When SrLaVO4 (space group Cc) is calculated with r²SCAN+U shifted to the HSE06 gap, the refractive index at long wavelengths is 2.18, the electronic permittivity is 4.77, the refractive index at 589 nm is 2.37, the birefringence at long wavelengths is 0.332, the birefringence at 589 nm is 0.675 and the onset of direct absorption at 1 per μm is 2.76 eV.